Computed values

With ωB97X-D3(BJ), we obtain for gaseous HfEt(NMe2)3⁻ (doublet, anion of: tris(dimethylamido)(ethyl)hafnium) (remark: the ion is at best metastable) a lowest integrated Hirshfeld spin density on a dimethylamido (NMe2) ligand of 0.04 and a highest net Hirshfeld spin carried by any one N(CH3)2 ligand of 0.14.